Simulation summary

Compound	Symmetry	Functional	States at Fermi level with spin-orbit coupling [per eV per atom]
rhombohedral NiPd2AuAl4	R-3m, No. 166	r2SCAN meta-GGA	0.27